DFT results

Task: estimate the PET-MAD-S 1.6 (machine-learned potential) result for GeSnO4 (P21/c) (+1.6% biaxial strain in the (001) plane).
Answer: E(ε) − E(0) 5.818 meV per atom and mean in-plane stress σ∥ (positive = tensile) 5.296 GPa

Q: What does MACE-MPA-0 (machine-learned potential) give for Li2TaNbO6 (R3) (+1.5% biaxial strain in the (10-10) plane)?
A: The volume is 11.9 Å³/atom.